DFT results

Compound & Symmetry & Method & Bulk modulus B [GPa] \\
\hline
trigonal BaO$_{8}$Sb$_{2}$Zr & P$\bar{3}$m1, no. 164 & SevenNet-l3i5 (machine-learned potential) & 50 \\
orthorhombic Fe$_{2}$Gd$_{2}$Mn & Immm, no. 71 & PBEsol & 108 \\